DFT results

At the ωB97M-V//ωB97X-D3(BJ) level, the gas-phase dissociative electron attachment e⁻ + SnH2(OMe2) → SnH(OMe2)⁻ (as loosely held pieces) + H (remark: not checked against measurements) shows a thermochemical onset at 0 K of 1.95 eV.
At the CCSD(T)//ωB97X-D3(BJ) level, the gas-phase dissociative electron attachment e⁻ + TiMeF → TiMe⁻ + F (remark: not checked against measurements) shows a thermochemical onset at 0 K of 5.66 eV.
According to PBE0-D3(BJ)//ωB97X-D3(BJ), the dipolar dissociation (DD) channel e⁻ + WHF<sub>4</sub> → H⁻ + [WF<sub>4</sub>]⁺ + e⁻ (gas phase) (remark: not checked against measurements) has a thermochemical onset at 0 K of 10.59 eV.
According to r²SCAN-D4//ωB97X-D3(BJ), the gas-phase dissociative ionization e⁻ + Ta(NtBu)(OH)3 → Ta(NtBu)(OH)2⁺ + OH + 2 e⁻ (remark: not checked against measurements) has a thermochemical onset at 0 K of 12.21 eV.
At the r²SCAN-D4//ωB97X-D3(BJ) level, the gas-phase dissociative electron attachment e⁻ + SbH2I → SbH2 + I⁻ (remark: not checked against measurements) shows a thermochemical onset at 0 K of -0.92 eV.
According to r²SCAN-D4//ωB97X-D3(BJ), the gas-phase dissociative electron attachment e⁻ + GeMe2(tBu) → GeMe2⁻ + tBu (remark: not checked against measurements) has a thermochemical onset at 0 K of 0.94 eV.
At the CCSD(T)//ωB97X-D3(BJ) level, the gas-phase dissociative ionization e⁻ + MoH5 → MoH4⁺ (rearranged) + H + 2 e⁻ (remark: not checked against measurements) shows a thermochemical onset at 0 K of 10.06 eV.
At the B2GP-PLYP-D3(BJ)//ωB97X-D3(BJ) level, the gas-phase DEA reaction WO(OH)2 + e⁻ → W(OH)2 + O⁻ (remark: not checked against measurements; a ground state's spin is unsure) shows a thermochemical onset at 0 K of 6.33 eV.
According to ωB97M-V//ωB97X-D3(BJ), the gas-phase dissociative ionization e⁻ + Ni(CO)(CNMe) → Ni(CNMe) + CO⁺ + 2 e⁻ (CNMe: methyl isocyanide) (remark: not checked against measurements) has a thermochemical onset at 0 K of 16.16 eV.
At the ωB97M-V//ωB97X-D3(BJ) level, the gas-phase dissociative electron attachment e⁻ + In(CH2tBu)Cl2 → In(CH2tBu)Cl⁻ + Cl (remark: not checked against measurements) shows a thermochemical onset at 0 K of 1.88 eV.
According to ωB97M-V//ωB97X-D3(BJ), the gas-phase dissociative ionization e⁻ + SnF3(NH2) → SnF3 + NH2⁺ + 2 e⁻ (remark: not checked against measurements) has a thermochemical onset at 0 K of 14.21 eV.
According to r²SCAN-D4//ωB97X-D3(BJ), the gas-phase dissociative electron attachment e⁻ + SOI2 → SI2⁻ + O (remark: not checked against measurements) has a thermochemical onset at 0 K of 1.85 eV.
At the B2GP-PLYP-D3(BJ)//ωB97X-D3(BJ) level, the gas-phase dissociative ionization e⁻ + GaCl2(OMe) → GaCl(OMe)⁺ + Cl + 2 e⁻ (remark: not checked against measurements) shows a thermochemical onset at 0 K of 11.90 eV.
At the PBE0-D3(BJ)//ωB97X-D3(BJ) level, the loss of H⁻ from ZnH(NH<sub>2</sub>) on gas-phase electron attachment to leave neutral Zn(NH<sub>2</sub>) (remark: not checked against measurements) shows a thermochemical onset at 0 K of 2.75 eV.
According to PBE0-D3(BJ)//ωB97X-D3(BJ), the gas-phase ion-pair formation e⁻ + SiH3Et → SiH3⁻ + C2H5⁺ + e⁻ (remark: not checked against measurements) has a thermochemical onset at 0 K of 10.27 eV.
According to r²SCAN-D4//ωB97X-D3(BJ), the gas-phase dissociative ionization e⁻ + BMe2(SMe) → BMe(SMe) + CH3⁺ + 2 e⁻ (remark: not checked against measurements) has a thermochemical onset at 0 K of 14.11 eV.
According to CCSD(T)//ωB97X-D3(BJ), the gas-phase ion-pair formation e⁻ + Al(SiH3)Cl2 → Al(SiH3)Cl⁺ + Cl⁻ + e⁻ (remark: not checked against measurements) has a thermochemical onset at 0 K of 8.28 eV.
At the CCSD(T)//ωB97X-D3(BJ) level, the gas-phase DEA reaction SbI<sub>2</sub> + e⁻ → SbI⁻ + I (remark: not checked against measurements) shows a thermochemical onset at 0 K of 0.26 eV.
At the r²SCAN-D4//ωB97X-D3(BJ) level, the gas-phase dissociative electron attachment e⁻ + SiCl2(NHMe2) → SiCl(NHMe2) + Cl⁻ (remark: not checked against measurements) shows a thermochemical onset at 0 K of 0.82 eV.
At the CCSD(T)//ωB97X-D3(BJ) level, the loss of Br⁻ from SbBr<sub>2</sub> on gas-phase electron attachment to leave neutral SbBr (remark: not checked against measurements) shows a thermochemical onset at 0 K of -0.69 eV.
At the ωB97M-V//ωB97X-D3(BJ) level, the gas-phase dissociative electron attachment e⁻ + SnMe3(dmp) → SnMe2(dmp) + CH3⁻ (dmp: 3-dimethylaminopropyl) (remark: not checked against measurements) shows a thermochemical onset at 0 K of 2.89 eV.
According to r²SCAN-D4//ωB97X-D3(BJ), the gas-phase dissociative ionization e⁻ + TiCpBr → TiBr + Cp⁺ + 2 e⁻ (remark: not checked against measurements) has a thermochemical onset at 0 K of 12.66 eV.
According to PBE0-D3(BJ)//ωB97X-D3(BJ), the gas-phase dissociative ionization e⁻ + GeCl3(SMe) → GeCl2(SMe) + Cl⁺ + 2 e⁻ (remark: not checked against measurements) has a thermochemical onset at 0 K of 16.69 eV.
At the B2GP-PLYP-D3(BJ)//ωB97X-D3(BJ) level, the appearance of Cl⁺ from gaseous ZrHCl<sub>3</sub> under electron impact (co-products: ZrHCl<sub>2</sub> + 2 e⁻) (remark: not checked against measurements) shows a thermochemical onset at 0 K of 18.01 eV.
At the PBE0-D3(BJ)//ωB97X-D3(BJ) level, the gas-phase dissociative electron attachment e⁻ + AlMe2(GeH3) → AlMe2 + GeH3⁻ (remark: not checked against measurements) shows a thermochemical onset at 0 K of 1.33 eV.
According to B2GP-PLYP-D3(BJ)//ωB97X-D3(BJ), the gas-phase dissociative ionization e⁻ + MoCl3(OMe) → MoCl3⁺ + OCH3 + 2 e⁻ (remark: not checked against measurements) has a thermochemical onset at 0 K of 12.30 eV.
At the CCSD(T)//ωB97X-D3(BJ) level, the gas-phase dissociative ionization e⁻ + HfCl(OMe) → Hf(OMe) + Cl⁺ + 2 e⁻ (remark: not checked against measurements; the spin-orbit correction may lower a closed shell slightly too much) shows a thermochemical onset at 0 K of 18.13 eV.
According to CCSD(T)//ωB97X-D3(BJ), the reaction CoH<sub>2</sub>(g) + e⁻ → CoH⁺(g) + H(g) + 2e⁻ (remark: not checked against measurements) has a thermochemical onset at 0 K of 10.43 eV.
At the ωB97M-V//ωB97X-D3(BJ) level, the gas-phase DEA reaction WH<sub>2</sub>Cl<sub>2</sub> + e⁻ → WH<sub>2</sub>Cl⁻ + Cl (remark: not checked against measurements) shows a thermochemical onset at 0 K of 2.94 eV.
At the ωB97M-V//ωB97X-D3(BJ) level, the gas-phase dissociative electron attachment e⁻ + MoHF3 → MoF3⁻ + H (remark: not checked against measurements; a ground state's spin is unsure) shows a thermochemical onset at 0 K of 1.24 eV.
At the B2GP-PLYP-D3(BJ)//ωB97X-D3(BJ) level, the gas-phase dissociative electron attachment e⁻ + HfEtCl2 → HfCl2⁻ + C2H5 (remark: not checked against measurements) shows a thermochemical onset at 0 K of 1.56 eV.
According to B2GP-PLYP-D3(BJ)//ωB97X-D3(BJ), the capture of a free electron by vapor-phase GeCl<sub>2</sub>(CO) with dissociation to GeCl<sub>2</sub>⁻ + CO (remark: not checked against measurements) has a thermochemical onset at 0 K of -1.28 eV.